Relaxed structures from a DFT study of Pd at the Σ13 (510)[001] symmetric tilt grain boundary in fcc Cu

They can include metastable forms and reference structures, such as a clean host or a free molecule. Learned potentials proposed many of the starting structures, and made any amorphous part.

A periodic cell (203 Cu and 1 Pd atoms), relaxed in r2SCAN with the first 36 atoms held:
204
Lattice="10.727 0 0 0 9.1162 0 0 0 24.288" pbc="T T T"
Cu 2.682 0.606 0
Cu 6.257 0.606 0
Cu 9.833 0.606 0
Cu 0.894 4.289 0
Cu 4.47 4.289 0
Cu 8.045 4.289 0
Cu 2.682 6.128 0
Cu 6.257 6.128 0
Cu 9.833 6.128 0
Cu 0.894 7.963 0
Cu 4.47 7.963 0
Cu 8.045 7.963 0
Cu 2.682 2.718 1.156
Cu 6.257 2.718 1.156
Cu 9.833 2.718 1.156
Cu 0.894 0.916 1.518
Cu 4.47 0.916 1.518
Cu 8.045 0.916 1.518
Cu 2.682 8.123 1.769
Cu 6.257 8.123 1.769
Cu 9.833 8.123 1.769
Cu 0.894 6.397 1.901
Cu 4.47 6.397 1.901
Cu 8.045 6.397 1.901
Cu 0.894 6.397 22.387
Cu 4.47 6.397 22.387
Cu 8.045 6.397 22.387
Cu 2.682 8.123 22.519
Cu 6.257 8.123 22.519
Cu 9.833 8.123 22.519
Cu 0.894 0.916 22.77
Cu 4.47 0.916 22.77
Cu 8.045 0.916 22.77
Cu 2.682 2.718 23.132
Cu 6.257 2.718 23.132
Cu 9.833 2.718 23.132
Cu 2.682 4.811 2.245
Cu 6.258 4.81 2.245
Cu 9.834 4.81 2.245
Cu 0.896 3.08 2.745
Cu 4.47 3.08 2.746
Cu 8.046 3.08 2.746
Cu 2.683 1.213 3.154
Cu 6.258 1.214 3.154
Cu 9.835 1.214 3.153
Cu 0.896 8.514 3.487
Cu 4.47 8.514 3.487
Cu 8.047 8.514 3.487
Cu 2.683 6.787 3.81
Cu 6.258 6.787 3.809
Cu 9.835 6.787 3.809
Cu 0.897 5.116 4.112
Cu 4.47 5.116 4.112
Cu 8.047 5.117 4.112
Cu 2.684 3.382 4.45
Cu 6.259 3.382 4.449
Cu 9.837 3.382 4.449
Cu 0.899 1.588 4.826
Cu 4.471 1.588 4.826
Cu 8.048 1.587 4.824
Cu 2.685 8.914 5.215
Cu 6.259 8.915 5.212
Cu 9.838 8.915 5.212
Cu 0.9 7.158 5.593
Cu 4.471 7.158 5.593
Cu 8.049 7.159 5.59
Cu 2.686 5.42 5.926
Cu 6.258 5.42 5.923
Cu 9.841 5.42 5.923
Cu 0.9 3.693 6.224
Cu 4.472 3.693 6.224
Cu 8.05 3.692 6.22
Cu 6.261 1.955 6.549
Cu 9.839 1.955 6.549
Cu 2.687 1.956 6.555
Cu 0.901 0.2 6.93
Cu 4.473 0.2 6.93
Cu 8.051 0.199 6.927
Cu 2.687 7.523 7.324
Cu 6.26 7.526 7.313
Cu 9.842 7.527 7.313
Cu 0.904 5.731 7.702
Cu 4.471 5.731 7.702
Cu 8.051 5.729 7.687
Cu 2.688 3.999 8.043
Cu 6.262 3.996 8.033
Cu 9.841 3.995 8.034
Cu 0.902 2.327 8.337
Cu 4.476 2.327 8.336
Cu 8.053 2.326 8.332
Cu 2.689 0.598 8.662
Cu 6.264 0.599 8.65
Cu 9.841 0.6 8.65
Cu 0.902 7.904 8.989
Cu 4.476 7.903 8.989
Cu 8.053 7.898 8.981
Cu 2.688 6.03 9.425
Cu 6.273 6.036 9.389
Cu 9.831 6.036 9.389
Cu 0.895 4.303 9.912
Cu 4.484 4.303 9.911
Cu 8.053 4.301 9.899
Cu 2.69 2.71 10.243
Cu 6.271 2.708 10.238
Cu 9.836 2.708 10.238
Cu 0.9 0.987 10.374
Cu 4.481 0.987 10.374
Cu 8.054 0.983 10.37
Cu 2.69 8.194 10.638
Cu 6.273 8.202 10.62
Cu 9.835 8.202 10.62
Cu 0.866 6.416 10.983
Cu 4.512 6.417 10.983
Cu 8.052 6.394 10.988
Cu 2.69 1.144 12.148
Cu 6.279 1.142 12.147
Cu 9.829 1.143 12.147
Cu 0.869 2.941 12.145
Cu 4.512 2.941 12.145
Cu 8.053 2.978 12.145
Pd 2.69 4.845 12.145
Cu 6.271 4.814 12.135
Cu 9.834 4.813 12.132
Cu 0.893 8.516 12.149
Cu 4.488 8.516 12.148
Cu 8.055 8.501 12.148
Cu 0.866 6.415 13.306
Cu 4.514 6.416 13.306
Cu 8.055 6.392 13.302
Cu 2.691 8.193 13.658
Cu 6.274 8.2 13.675
Cu 9.835 8.201 13.676
Cu 0.9 0.987 13.921
Cu 4.482 0.986 13.921
Cu 8.055 0.983 13.924
Cu 2.692 2.712 14.048
Cu 6.273 2.711 14.051
Cu 9.837 2.711 14.051
Cu 0.898 4.304 14.378
Cu 4.487 4.304 14.377
Cu 8.056 4.302 14.392
Cu 2.69 6.029 14.867
Cu 6.275 6.035 14.903
Cu 9.833 6.035 14.904
Cu 0.903 7.902 15.303
Cu 4.478 7.902 15.302
Cu 8.054 7.897 15.311
Cu 2.69 0.599 15.63
Cu 6.265 0.6 15.641
Cu 9.841 0.601 15.641
Cu 0.902 2.329 15.955
Cu 4.476 2.329 15.955
Cu 8.053 2.327 15.96
Cu 2.69 3.999 16.25
Cu 6.263 3.995 16.258
Cu 9.843 3.994 16.258
Cu 0.905 5.731 16.589
Cu 4.473 5.731 16.589
Cu 8.052 5.729 16.605
Cu 2.689 7.522 16.965
Cu 6.262 7.526 16.976
Cu 9.843 7.527 16.976
Cu 0.902 0.201 17.36
Cu 4.473 0.201 17.36
Cu 8.051 0.201 17.364
Cu 2.687 1.956 17.736
Cu 6.261 1.954 17.742
Cu 9.84 1.954 17.743
Cu 0.9 3.693 18.069
Cu 4.473 3.692 18.069
Cu 8.05 3.691 18.072
Cu 2.687 5.42 18.363
Cu 6.259 5.42 18.365
Cu 9.841 5.421 18.365
Cu 0.901 7.159 18.696
Cu 4.472 7.158 18.696
Cu 8.05 7.16 18.699
Cu 2.686 8.913 19.074
Cu 6.259 8.913 19.078
Cu 9.838 8.913 19.078
Cu 0.898 1.587 19.465
Cu 4.47 1.587 19.465
Cu 8.048 1.586 19.467
Cu 2.684 3.381 19.84
Cu 6.259 3.381 19.84
Cu 9.837 3.381 19.84
Cu 0.897 5.117 20.177
Cu 4.47 5.117 20.177
Cu 8.047 5.117 20.176
Cu 2.684 6.786 20.479
Cu 6.259 6.785 20.48
Cu 9.836 6.786 20.48
Cu 0.897 8.514 20.802
Cu 4.471 8.514 20.802
Cu 8.047 8.514 20.803
Cu 2.683 1.212 21.135
Cu 6.258 1.213 21.135
Cu 9.835 1.213 21.136
Cu 0.895 3.079 21.542
Cu 4.47 3.079 21.542
Cu 8.046 3.079 21.541
Cu 2.681 4.81 22.045
Cu 6.257 4.809 22.044
Cu 9.832 4.81 22.044

A periodic cell (203 Cu and 1 Pd atoms), relaxed in r2SCAN with the first 36 atoms held:
204
Lattice="10.727 0 0 0 9.1162 0 0 0 24.288" pbc="T T T"
Cu 2.682 0.606 0
Cu 6.257 0.606 0
Cu 9.833 0.606 0
Cu 0.894 4.289 0
Cu 4.47 4.289 0
Cu 8.045 4.289 0
Cu 2.682 6.128 0
Cu 6.257 6.128 0
Cu 9.833 6.128 0
Cu 0.894 7.963 0
Cu 4.47 7.963 0
Cu 8.045 7.963 0
Cu 2.682 2.718 1.156
Cu 6.257 2.718 1.156
Cu 9.833 2.718 1.156
Cu 0.894 0.916 1.518
Cu 4.47 0.916 1.518
Cu 8.045 0.916 1.518
Cu 2.682 8.123 1.769
Cu 6.257 8.123 1.769
Cu 9.833 8.123 1.769
Cu 0.894 6.397 1.901
Cu 4.47 6.397 1.901
Cu 8.045 6.397 1.901
Cu 0.894 6.397 22.387
Cu 4.47 6.397 22.387
Cu 8.045 6.397 22.387
Cu 2.682 8.123 22.519
Cu 6.257 8.123 22.519
Cu 9.833 8.123 22.519
Cu 0.894 0.916 22.77
Cu 4.47 0.916 22.77
Cu 8.045 0.916 22.77
Cu 2.682 2.718 23.132
Cu 6.257 2.718 23.132
Cu 9.833 2.718 23.132
Cu 2.682 4.81 2.243
Cu 6.258 4.81 2.243
Cu 9.834 4.81 2.243
Cu 0.895 3.079 2.745
Cu 4.47 3.079 2.744
Cu 8.047 3.08 2.744
Cu 2.682 1.213 3.152
Cu 6.258 1.214 3.153
Cu 9.835 1.213 3.152
Cu 0.895 8.515 3.485
Cu 4.471 8.514 3.485
Cu 8.047 8.514 3.485
Cu 2.683 6.786 3.805
Cu 6.259 6.787 3.807
Cu 9.835 6.786 3.805
Cu 0.896 5.116 4.11
Cu 4.472 5.116 4.108
Cu 8.047 5.116 4.108
Cu 2.683 3.38 4.447
Cu 6.26 3.381 4.444
Cu 9.836 3.38 4.447
Cu 0.897 1.585 4.827
Cu 4.472 1.586 4.824
Cu 8.049 1.586 4.824
Cu 2.684 8.913 5.21
Cu 6.261 8.915 5.208
Cu 9.838 8.913 5.21
Cu 0.898 7.158 5.587
Cu 4.473 7.159 5.588
Cu 8.05 7.159 5.588
Cu 2.686 5.42 5.915
Cu 6.261 5.42 5.919
Cu 9.837 5.42 5.915
Cu 0.898 3.692 6.218
Cu 4.475 3.691 6.215
Cu 8.049 3.691 6.215
Cu 2.687 1.951 6.55
Cu 6.262 1.954 6.547
Cu 9.837 1.951 6.55
Cu 0.899 0.191 6.931
Cu 4.474 0.198 6.926
Cu 8.051 0.198 6.926
Cu 2.687 7.524 7.314
Cu 6.263 7.53 7.308
Cu 9.839 7.524 7.313
Cu 0.9 5.738 7.686
Cu 4.476 5.731 7.687
Cu 8.052 5.732 7.686
Cu 2.694 3.998 8.016
Cu 6.264 3.995 8.028
Cu 9.834 3.998 8.018
Cu 0.901 2.315 8.326
Cu 4.478 2.326 8.332
Cu 8.052 2.325 8.332
Cu 6.265 0.601 8.649
Cu 2.689 0.588 8.654
Cu 9.84 0.589 8.655
Cu 0.901 7.891 8.999
Cu 4.477 7.902 8.984
Cu 8.053 7.902 8.984
Cu 2.7 6.035 9.399
Cu 6.264 6.043 9.375
Cu 9.828 6.035 9.399
Cu 0.902 4.313 9.82
Cu 4.485 4.307 9.902
Cu 8.046 4.307 9.902
Cu 2.7 2.705 10.208
Cu 6.265 2.711 10.241
Cu 9.832 2.706 10.209
Cu 0.903 0.975 10.374
Cu 4.478 0.988 10.373
Cu 8.055 0.989 10.374
Cu 2.694 8.186 10.633
Cu 6.266 8.213 10.618
Cu 9.838 8.187 10.634
Cu 0.901 6.367 10.989
Cu 4.51 6.41 10.984
Cu 8.019 6.409 10.985
Cu 2.692 1.139 12.148
Cu 9.841 1.14 12.148
Cu 6.266 1.154 12.148
Cu 4.47 2.974 12.145
Cu 8.062 2.973 12.145
Pd 0.903 3.081 12.148
Cu 6.265 4.803 12.141
Cu 2.792 4.902 12.129
Cu 9.738 4.899 12.13
Cu 0.903 8.486 12.149
Cu 4.484 8.514 12.148
Cu 8.049 8.515 12.149
Cu 0.903 6.364 13.301
Cu 4.506 6.407 13.304
Cu 8.026 6.407 13.304
Cu 2.695 8.184 13.662
Cu 6.267 8.209 13.676
Cu 9.839 8.185 13.663
Cu 0.904 0.974 13.922
Cu 4.479 0.988 13.921
Cu 8.054 0.989 13.921
Cu 6.266 2.714 14.049
Cu 2.701 2.706 14.083
Cu 9.834 2.706 14.084
Cu 4.486 4.307 14.388
Cu 8.05 4.307 14.388
Cu 0.904 4.313 14.474
Cu 2.701 6.033 14.894
Cu 6.266 6.04 14.913
Cu 9.831 6.033 14.895
Cu 0.903 7.89 15.294
Cu 4.478 7.9 15.307
Cu 8.053 7.9 15.308
Cu 2.69 0.588 15.638
Cu 6.265 0.601 15.641
Cu 9.841 0.588 15.637
Cu 0.902 2.316 15.968
Cu 4.478 2.327 15.959
Cu 8.052 2.327 15.96
Cu 2.696 3.996 16.275
Cu 6.266 3.994 16.263
Cu 9.835 3.996 16.276
Cu 0.901 5.737 16.606
Cu 4.478 5.731 16.604
Cu 8.052 5.731 16.604
Cu 2.689 7.523 16.976
Cu 6.264 7.529 16.98
Cu 9.841 7.523 16.976
Cu 0.9 0.192 17.36
Cu 4.475 0.199 17.364
Cu 8.051 0.199 17.364
Cu 2.688 1.949 17.742
Cu 9.838 1.949 17.742
Cu 6.263 1.952 17.744
Cu 0.899 3.691 18.075
Cu 4.476 3.689 18.078
Cu 8.048 3.69 18.078
Cu 2.688 5.42 18.373
Cu 6.263 5.42 18.369
Cu 9.837 5.42 18.373
Cu 0.898 7.159 18.703
Cu 4.474 7.159 18.701
Cu 8.05 7.16 18.701
Cu 2.685 8.911 19.08
Cu 6.261 8.913 19.082
Cu 9.837 8.911 19.08
Cu 0.896 1.584 19.465
Cu 4.472 1.585 19.468
Cu 8.049 1.585 19.468
Cu 2.684 3.379 19.843
Cu 6.26 3.38 19.845
Cu 9.836 3.379 19.843
Cu 0.896 5.117 20.18
Cu 4.472 5.117 20.18
Cu 8.047 5.117 20.18
Cu 2.684 6.785 20.483
Cu 6.26 6.785 20.483
Cu 9.835 6.785 20.483
Cu 0.896 8.514 20.805
Cu 4.471 8.514 20.804
Cu 8.047 8.514 20.805
Cu 2.682 1.212 21.137
Cu 6.259 1.212 21.136
Cu 9.835 1.212 21.137
Cu 0.894 3.079 21.543
Cu 4.47 3.079 21.544
Cu 8.046 3.079 21.544
Cu 2.681 4.81 22.046
Cu 6.257 4.81 22.047
Cu 9.832 4.81 22.046

A periodic cell (203 Cu and 1 Pd atoms), relaxed in r2SCAN with the first 36 atoms held:
204
Lattice="10.727 0 0 0 9.1162 0 0 0 24.288" pbc="T T T"
Cu 2.682 0.606 0
Cu 6.257 0.606 0
Cu 9.833 0.606 0
Cu 0.894 4.289 0
Cu 4.47 4.289 0
Cu 8.045 4.289 0
Cu 2.682 6.128 0
Cu 6.257 6.128 0
Cu 9.833 6.128 0
Cu 0.894 7.963 0
Cu 4.47 7.963 0
Cu 8.045 7.963 0
Cu 2.682 2.718 1.156
Cu 6.257 2.718 1.156
Cu 9.833 2.718 1.156
Cu 0.894 0.916 1.518
Cu 4.47 0.916 1.518
Cu 8.045 0.916 1.518
Cu 2.682 8.123 1.769
Cu 6.257 8.123 1.769
Cu 9.833 8.123 1.769
Cu 0.894 6.397 1.901
Cu 4.47 6.397 1.901
Cu 8.045 6.397 1.901
Cu 0.894 6.397 22.387
Cu 4.47 6.397 22.387
Cu 8.045 6.397 22.387
Cu 2.682 8.123 22.519
Cu 6.257 8.123 22.519
Cu 9.833 8.123 22.519
Cu 0.894 0.916 22.77
Cu 4.47 0.916 22.77
Cu 8.045 0.916 22.77
Cu 2.682 2.718 23.132
Cu 6.257 2.718 23.132
Cu 9.833 2.718 23.132
Cu 2.682 4.81 2.243
Cu 6.258 4.81 2.241
Cu 9.834 4.81 2.243
Cu 0.895 3.08 2.744
Cu 4.471 3.08 2.745
Cu 8.046 3.08 2.744
Cu 2.683 1.216 3.151
Cu 6.259 1.213 3.15
Cu 9.834 1.215 3.151
Cu 0.896 8.516 3.485
Cu 4.472 8.514 3.484
Cu 8.046 8.514 3.484
Cu 2.684 6.785 3.806
Cu 6.259 6.785 3.806
Cu 9.834 6.785 3.806
Cu 0.896 5.115 4.111
Cu 4.472 5.115 4.109
Cu 8.047 5.115 4.109
Cu 2.684 3.381 4.448
Cu 6.26 3.382 4.447
Cu 9.835 3.382 4.448
Cu 0.897 1.589 4.823
Cu 4.475 1.588 4.821
Cu 8.046 1.588 4.821
Cu 2.689 8.916 5.204
Cu 6.261 8.913 5.208
Cu 9.834 8.917 5.204
Cu 0.898 7.159 5.583
Cu 4.476 7.156 5.587
Cu 8.047 7.157 5.586
Cu 2.688 5.419 5.92
Cu 6.262 5.418 5.919
Cu 9.835 5.419 5.92
Cu 0.898 3.692 6.223
Cu 4.474 3.692 6.223
Cu 8.05 3.692 6.224
Cu 2.693 1.954 6.545
Cu 6.262 1.955 6.548
Cu 9.832 1.954 6.545
Cu 0.899 0.197 6.915
Cu 4.479 0.197 6.923
Cu 8.046 0.198 6.923
Cu 2.691 7.534 7.302
Cu 6.263 7.52 7.314
Cu 9.835 7.534 7.301
Cu 0.9 5.744 7.676
Cu 4.48 5.732 7.693
Cu 8.046 5.732 7.693
Cu 2.693 3.996 8.033
Cu 6.264 3.999 8.034
Cu 9.834 3.995 8.033
Cu 0.901 2.295 8.306
Cu 4.488 2.321 8.336
Cu 8.042 2.321 8.335
Cu 2.698 0.594 8.648
Cu 6.265 0.585 8.649
Cu 9.831 0.594 8.648
Cu 0.901 7.922 8.975
Cu 4.48 7.896 8.989
Cu 8.049 7.897 8.988
Cu 6.264 6.028 9.415
Cu 2.693 6.081 9.375
Cu 9.834 6.082 9.374
Cu 4.467 4.311 9.898
Cu 8.063 4.31 9.898
Pd 0.9 4.289 9.979
Cu 9.777 2.648 10.237
Cu 2.754 2.651 10.239
Cu 6.265 2.724 10.247
Cu 0.903 1.004 10.378
Cu 4.508 0.966 10.379
Cu 8.023 0.966 10.379
Cu 2.691 8.227 10.632
Cu 6.266 8.183 10.637
Cu 9.84 8.229 10.631
Cu 4.453 6.397 10.994
Cu 8.076 6.397 10.994
Cu 0.9 6.487 11.001
Cu 6.264 4.834 12.093
Cu 2.708 1.146 12.167
Cu 6.266 1.148 12.159
Cu 9.823 1.147 12.167
Cu 0.902 2.928 12.202
Cu 4.488 2.989 12.153
Cu 8.045 2.99 12.153
Cu 2.679 4.817 12.189
Cu 9.854 4.818 12.197
Cu 0.903 8.544 12.169
Cu 4.482 8.5 12.161
Cu 8.05 8.5 12.161
Cu 0.905 6.405 13.308
Cu 4.488 6.388 13.306
Cu 8.043 6.388 13.306
Cu 2.694 8.192 13.676
Cu 6.267 8.194 13.68
Cu 9.84 8.192 13.676
Cu 0.903 0.992 13.944
Cu 4.485 0.987 13.93
Cu 8.048 0.987 13.93
Cu 2.698 2.711 14.069
Cu 6.267 2.717 14.057
Cu 9.836 2.711 14.07
Cu 0.904 4.304 14.394
Cu 4.481 4.301 14.399
Cu 8.055 4.302 14.399
Cu 2.693 6.029 14.895
Cu 6.266 6.032 14.907
Cu 9.841 6.028 14.894
Cu 0.903 7.898 15.308
Cu 4.479 7.895 15.308
Cu 8.053 7.895 15.309
Cu 2.693 0.595 15.645
Cu 6.265 0.597 15.645
Cu 9.838 0.595 15.645
Cu 0.901 2.33 15.97
Cu 4.479 2.326 15.966
Cu 8.051 2.326 15.967
Cu 2.691 3.995 16.268
Cu 6.265 3.994 16.266
Cu 9.841 3.995 16.268
Cu 0.901 5.73 16.599
Cu 4.476 5.729 16.603
Cu 8.054 5.729 16.602
Cu 2.689 7.522 16.977
Cu 6.265 7.525 16.979
Cu 9.841 7.522 16.976
Cu 0.9 0.199 17.363
Cu 4.476 0.197 17.366
Cu 8.051 0.198 17.366
Cu 2.687 1.952 17.746
Cu 6.262 1.952 17.748
Cu 9.838 1.952 17.746
Cu 0.898 3.693 18.078
Cu 4.475 3.691 18.078
Cu 8.05 3.691 18.078
Cu 2.686 5.42 18.371
Cu 6.263 5.42 18.37
Cu 9.839 5.42 18.371
Cu 0.898 7.159 18.699
Cu 4.473 7.158 18.701
Cu 8.05 7.158 18.701
Cu 2.685 8.912 19.08
Cu 6.261 8.911 19.082
Cu 9.837 8.912 19.08
Cu 0.896 1.585 19.468
Cu 4.471 1.585 19.47
Cu 8.048 1.585 19.469
Cu 2.684 3.38 19.844
Cu 6.26 3.381 19.845
Cu 9.836 3.38 19.845
Cu 0.896 5.118 20.181
Cu 4.471 5.117 20.181
Cu 8.047 5.117 20.18
Cu 2.684 6.785 20.483
Cu 6.26 6.785 20.483
Cu 9.836 6.785 20.483
Cu 0.896 8.514 20.804
Cu 4.471 8.514 20.804
Cu 8.047 8.513 20.804
Cu 2.682 1.212 21.137
Cu 6.259 1.212 21.137
Cu 9.834 1.212 21.137
Cu 0.895 3.08 21.544
Cu 4.47 3.08 21.544
Cu 8.046 3.08 21.544
Cu 2.681 4.81 22.048
Cu 6.257 4.81 22.047
Cu 9.832 4.81 22.048

A periodic cell (204 Cu and 1 Pd atoms), relaxed in r2SCAN with the first 36 atoms held:
205
Lattice="10.727 0 0 0 9.1162 0 0 0 24.288" pbc="T T T"
Cu 2.682 0.606 0
Cu 6.257 0.606 0
Cu 9.833 0.606 0
Cu 0.894 4.289 0
Cu 4.47 4.289 0
Cu 8.045 4.289 0
Cu 2.682 6.128 0
Cu 6.257 6.128 0
Cu 9.833 6.128 0
Cu 0.894 7.963 0
Cu 4.47 7.963 0
Cu 8.045 7.963 0
Cu 2.682 2.718 1.156
Cu 6.257 2.718 1.156
Cu 9.833 2.718 1.156
Cu 0.894 0.916 1.518
Cu 4.47 0.916 1.518
Cu 8.045 0.916 1.518
Cu 2.682 8.123 1.769
Cu 6.257 8.123 1.769
Cu 9.833 8.123 1.769
Cu 0.894 6.397 1.901
Cu 4.47 6.397 1.901
Cu 8.045 6.397 1.901
Cu 0.894 6.397 22.387
Cu 4.47 6.397 22.387
Cu 8.045 6.397 22.387
Cu 2.682 8.123 22.519
Cu 6.257 8.123 22.519
Cu 9.833 8.123 22.519
Cu 0.894 0.916 22.77
Cu 4.47 0.916 22.77
Cu 8.045 0.916 22.77
Cu 2.682 2.718 23.132
Cu 6.257 2.718 23.132
Cu 9.833 2.718 23.132
Cu 2.682 4.814 2.23
Cu 6.257 4.811 2.237
Cu 9.834 4.812 2.236
Cu 0.896 3.083 2.734
Cu 4.47 3.082 2.735
Cu 8.046 3.083 2.736
Cu 2.683 1.211 3.149
Cu 6.255 1.213 3.144
Cu 9.837 1.213 3.144
Cu 0.9 8.511 3.483
Cu 4.466 8.511 3.482
Cu 8.046 8.511 3.475
Cu 2.682 6.784 3.805
Cu 6.253 6.782 3.801
Cu 9.84 6.782 3.801
Cu 0.901 5.115 4.1
Cu 4.465 5.115 4.1
Cu 8.047 5.115 4.102
Cu 2.683 3.389 4.428
Cu 6.256 3.382 4.431
Cu 9.839 3.382 4.431
Cu 0.898 1.591 4.808
Cu 4.47 1.589 4.809
Cu 8.048 1.584 4.801
Cu 2.685 8.909 5.212
Cu 6.257 8.91 5.188
Cu 9.84 8.91 5.189
Cu 0.909 7.147 5.589
Cu 4.461 7.148 5.586
Cu 8.049 7.153 5.563
Cu 2.684 5.414 5.924
Cu 6.245 5.413 5.905
Cu 9.853 5.412 5.907
Cu 0.9 3.697 6.21
Cu 4.471 3.696 6.208
Cu 8.049 3.68 6.193
Cu 6.262 1.949 6.519
Cu 9.837 1.95 6.521
Cu 2.686 1.977 6.514
Cu 0.895 0.193 6.899
Cu 4.478 0.191 6.9
Cu 8.05 0.193 6.893
Cu 2.688 7.508 7.34
Cu 6.261 7.521 7.273
Cu 9.839 7.519 7.276
Cu 8.051 5.714 7.62
Cu 0.916 5.722 7.723
Cu 4.457 5.721 7.713
Cu 2.687 4.005 8.048
Cu 6.268 3.98 8.009
Cu 9.834 3.981 8.011
Cu 0.886 2.32 8.301
Cu 4.49 2.319 8.299
Cu 8.052 2.311 8.306
Cu 2.689 0.635 8.561
Cu 6.271 0.586 8.614
Cu 9.833 0.586 8.615
Cu 8.051 7.888 8.943
Cu 0.875 7.894 8.963
Cu 4.503 7.889 8.969
Cu 6.322 6.034 9.307
Cu 9.772 6.032 9.32
Cu 2.697 6.037 9.527
Cu 0.879 4.258 9.9
Cu 4.5 4.257 9.895
Cu 8.05 4.291 9.884
Cu 2.69 2.64 10.164
Cu 6.305 2.674 10.213
Cu 9.8 2.675 10.213
Cu 8.053 0.942 10.343
Cu 0.866 0.986 10.351
Cu 4.514 0.985 10.35
Cu 2.689 8.389 10.479
Cu 6.285 8.206 10.601
Cu 9.822 8.205 10.6
Cu 4.702 6.348 10.973
Cu 0.695 6.363 10.951
Cu 8.036 6.386 10.979
Cu 6.303 1.089 12.148
Cu 9.806 1.089 12.147
Cu 2.692 1.206 12.148
Cu 0.74 2.863 12.145
Cu 4.644 2.866 12.144
Cu 8.054 2.899 12.146
Pd 2.69 4.403 12.147
Cu 9.739 4.75 12.09
Cu 2.69 6.783 12.146
Cu 4.461 8.496 12.148
Cu 8.056 8.474 12.149
Cu 6.371 4.754 12.174
Cu 0.921 8.497 12.15
Cu 0.672 6.348 13.316
Cu 4.688 6.361 13.338
Cu 8.074 6.384 13.31
Cu 6.289 8.202 13.694
Cu 9.825 8.208 13.697
Cu 2.694 8.384 13.816
Cu 0.87 0.984 13.945
Cu 4.516 0.986 13.944
Cu 8.055 0.942 13.952
Cu 2.691 2.643 14.129
Cu 6.309 2.68 14.077
Cu 9.806 2.675 14.077
Cu 0.882 4.259 14.395
Cu 4.502 4.259 14.39
Cu 8.062 4.292 14.406
Cu 2.682 6.038 14.763
Cu 6.336 6.028 14.971
Cu 9.785 6.035 14.988
Cu 0.878 7.888 15.325
Cu 4.506 7.893 15.328
Cu 8.056 7.887 15.35
Cu 2.691 0.634 15.73
Cu 6.273 0.588 15.676
Cu 9.835 0.587 15.678
Cu 0.889 2.321 15.993
Cu 4.492 2.322 15.992
Cu 8.054 2.313 15.984
Cu 2.691 4.007 16.244
Cu 6.271 3.981 16.28
Cu 9.839 3.979 16.282
Cu 0.921 5.721 16.578
Cu 4.461 5.722 16.568
Cu 8.053 5.713 16.673
Cu 2.69 7.507 16.949
Cu 6.265 7.519 17.012
Cu 9.843 7.522 17.017
Cu 0.897 0.193 17.391
Cu 4.481 0.193 17.391
Cu 8.052 0.195 17.398
Cu 6.264 1.949 17.771
Cu 9.838 1.948 17.773
Cu 2.688 1.977 17.778
Cu 0.902 3.696 18.085
Cu 4.473 3.697 18.083
Cu 8.05 3.679 18.099
Cu 2.69 5.415 18.366
Cu 6.247 5.413 18.381
Cu 9.855 5.412 18.383
Cu 0.912 7.148 18.703
Cu 4.464 7.148 18.7
Cu 8.05 7.155 18.726
Cu 2.687 8.908 19.077
Cu 6.258 8.908 19.1
Cu 9.841 8.909 19.102
Cu 0.899 1.589 19.483
Cu 4.471 1.59 19.482
Cu 8.048 1.583 19.491
Cu 2.685 3.388 19.861
Cu 6.257 3.382 19.857
Cu 9.839 3.381 19.858
Cu 0.902 5.115 20.19
Cu 4.467 5.115 20.19
Cu 8.047 5.116 20.186
Cu 2.686 6.783 20.484
Cu 6.255 6.781 20.488
Cu 9.841 6.781 20.488
Cu 0.901 8.511 20.807
Cu 4.467 8.511 20.806
Cu 8.047 8.51 20.815
Cu 2.683 1.21 21.14
Cu 6.256 1.212 21.145
Cu 9.837 1.212 21.146
Cu 0.896 3.082 21.554
Cu 4.47 3.082 21.554
Cu 8.046 3.083 21.552
Cu 2.681 4.813 22.059
Cu 6.257 4.811 22.054
Cu 9.832 4.811 22.053
